{"formula": "CsRbV2N4", "sg": "F-43m, cubic", "xc": "HSE06", "remark": "doubtful: it includes the strain energy of another functional's geometry", "enthalpy of mixing ΔH_mix from the I-42d end members RbVN2 and CsVN2 [meV atom⁻¹]": -1.063}